Calculated properties

HSE06 run on tetragonal Mg3Sc4Rh (110) surface (P4/mmm), 9.2-Å-thick slab finished: theoretical energy gap = 0.00 eV
HSE06 run on orthorhombic Rh3CuZn2 (010) surface (Cmmm), 18.9-Å-thick slab finished: theoretical energy gap = 0.00 eV
HSE06 run on cubic MnNi3Se4 (P-43m) finished: theoretical energy gap = 0.00 eV
HSE06 run on tetragonal Nb3Ru4Al (P4/mmm) finished: theoretical energy gap = 0.00 eV
HSE06 run on tetragonal ordered Sn0.75Ge0.25Se (P4/mmm) finished: theoretical energy gap = 0.00 eV
HSE06 run on monoclinic Ag2AlTe3 (010) surface (Cc), 13.3-Å-thick slab finished: theoretical energy gap = 0.00 eV
HSE06 run on tetragonal In4GeS3 (100) surface (I4/mmm), 13.9-Å-thick slab finished: theoretical energy gap = 0.00 eV
vdW-DF3-opt2 run on tetragonal TiRhCu (110) surface (I4mm), 4.4-Å-thick slab finished: theoretical energy gap = 0.00 eV
HSE06 run on trigonal TiMo3Ga2C2 (11-20) surface (P3m1), 4.5-Å-thick slab finished: theoretical energy gap = 0.00 eV
PBEsol run on orthorhombic Nb8Fe (010) surface (Fmmm), 4.8-Å-thick slab finished: theoretical energy gap = 0.00 eV
PBEsol run on Cu4Ge (P4/nbm) finished: theoretical energy gap = 0.00 eV
HSE06 run on triclinic GaAlSTeSe (P1) finished: theoretical energy gap = 2.95 eV